r²SCAN ΔSCF gives C on S's site next to C on S's site in 2H-MoS2 [P63/mmc] (2H polytype, at the measured lattice, charge 0, atom: Mo with 2 C at 2.02 to 2.03 Å and 4 S at 2.40 Å, 2.0 Å from the defect) (remark: such values missed their lab check, which had only other elements) a ΔBE(Mo 3d) vs. defect-free bulk of -0.40 eV, an initial-state Mo 3d binding-energy shift with respect to the pristine crystal of -0.40 eV and a final-state term of the Mo 3d CLS (referenced to the defect-free bulk) of 0.00 eV.